DFT results

## Ca₂ZnMoO₆ (space group R3)
DFT-r2SCAN results
Ca-projected mean phonon frequency: 202 cm-1
Zn-projected mean phonon frequency: 173 cm-1
Mo-projected mean phonon frequency: 264 cm-1
O-projected mean phonon frequency: 412 cm-1

## CeHf₃O₈ (space group P1)
DFT-r2SCAN results
Ce-projected mean phonon frequency: 173 cm-1
Hf-projected mean phonon frequency: 157 cm-1
O-projected mean phonon frequency: 436 cm-1

## HfS (space group I4₁md)
DFT-r2SCAN results
Hf-projected mean phonon frequency: 140 cm-1
S-projected mean phonon frequency: 317 cm-1

## C₄H₇ON (space group P1̄)
r2SCAN+rVV10 results
C-projected mean phonon frequency: 851 cm-1
H-projected mean phonon frequency: 1695 cm-1
O-projected mean phonon frequency: 473 cm-1
N-projected mean phonon frequency: 731 cm-1